GaIF in P-1, #2 by r2SCAN+rVV10 → calculated smallest direct gap including spin–orbit coupling (SOC) 2.64 eV
LaIn6Bi in Cmmm by r2SCAN → L* 89, a* 1, b* value 2, chroma in the CIE L*a*b* colour space 2
MgGa2Al2 in I4/mmm, #139 by r2SCAN → shear modulus 17.8 GPa, E-modulus 49.3 GPa, Poisson's ratio 0.38, calculated density 3.89 g/cm^3, modulus of hydrostatic compression 67.7 GPa, elastic anisotropy index Aᵁ 15
Fe3Co2Rh in P4/mmm by r2SCAN → local magnetic moment on Co 1.99 μB, local magnetic moment on Rh 1.02 μB
Ca2Pt2Zn3Ga in Cm, #8 by r2SCAN → ρλ product along the least favorable axis 42.1 ×10⁻¹⁶ Ω m²
C18H17FO4 in P-1, #2 by r2SCAN+rVV10 → electron effective mass along a direction 8° from [1−11] 10 m_e, electron effective mass along a direction 12° from [1−1−1] 34 m_e
LaZrSe3 in Cmcm by r2SCAN+rVV10 → ρλ product along the least favorable axis 172 ×10⁻¹⁶ Ω m²
Cs3ZnBr5 in I4/mcm, #140 by r2SCAN+rVV10 → incompressibility 14 GPa